Q: What does PBEsol give for a sheet of Bi2In2SeTe5?
A: The a-axis lattice constant is 4.195 Å, the lattice parameter b is 7.478 Å, the mean nearest-neighbour (NN) spacing is 2.925 Å and the z_max − z_min of the atomic positions is 7.119 Å.

Q: What does r2SCAN+D3(BJ) give for GaCuI4 (P2/m) (P = 3 GPa)?
A: The a-axis lattice constant is 6.353 Å, the lattice parameter b is 3.923 Å, the unit-cell parameter c is 6.757 Å, the calculated density is 6.319 g/cc, the mean nearest-neighbour (NN) spacing is 2.753 Å and the minimum first-shell coordination distance d_min of Cu is 2.768 Å.

Q: What does PBE give for Al6CoIr5 (Cmmm)?
A: The a-axis lattice constant is 4.241 Å, the lattice parameter b is 12.73 Å, the unit-cell parameter c is 5.971 Å, the calculated density is 12.18 g/cc, the mean nearest-neighbour (NN) spacing is 2.563 Å and the minimum first-shell coordination distance d_min of Co is 2.544 Å.

Q: What does PBE give for rutile MgF2 ((001) biaxial strain, ε = -1%)?
A: The a-axis lattice constant is 4.637 Å, the unit-cell parameter c is 3.104 Å, the calculated density is 3.100 g/cc, the mean nearest-neighbour (NN) spacing is 1.990 Å, the minimum first-shell coordination distance d_min of Mg is 1.990 Å and the maximum distance from Mg to its first-shell neighbors is 2.017 Å.
Measurements on unstrained MgF2 (sellaite, P42/mnm) find a density of 3.18 g/cm³. Measurements on unstrained MgF2 (sellaite, rutile type, P42/mnm) find a = 4.621, c = 3.05 Å (291 K, X-ray diffraction).

Task: estimate the rev-vdW-DF2 result for GeBi2Sb2Te7 (P-3m1) ((0001) biaxial strain, ε = +3%).
Answer: a-axis lattice constant 4.481 Å, unit-cell parameter c 23.13 Å, calculated density 6.716 g/cc, mean nearest-neighbour (NN) spacing 3.092 Å, minimum first-shell coordination distance d_min of Ge 3.057 Å and maximum distance from Ge to its first-shell neighbors 3.057 Å

Q: What does PBE give for SnSi5C6 (R3) (ε_[1-100] = -1.5%, uniaxial)?
A: The a-axis lattice constant is 5.447 Å, the unit-cell parameter c is 15.66 Å, the calculated density is 4.064 g/cc, the mean nearest-neighbour (NN) spacing is 1.909 Å, the minimum first-shell coordination distance d_min of Si is 1.863 Å and the maximum distance from Si to its first-shell neighbors is 1.979 Å.

Task: estimate the PBE result for SnSi4C5 (R3m).
Answer: a-axis lattice constant 3.194 Å, unit-cell parameter c 39.41 Å, calculated density 4.165 g/cc, mean nearest-neighbour (NN) spacing 1.910 Å, minimum first-shell coordination distance d_min of C 1.850 Å and maximum distance from C to its first-shell neighbors 2.065 Å

Task: estimate the PBEsol result for TiNbN2 (P-6m2) (+2% uniaxial strain along [0001]).
Answer: a-axis lattice constant 2.925 Å, unit-cell parameter c 5.402 Å, calculated density 7.002 g/cc, mean nearest-neighbour (NN) spacing 2.155 Å, minimum first-shell coordination distance d_min of Nb 2.178 Å and maximum distance from Nb to its first-shell neighbors 2.178 Å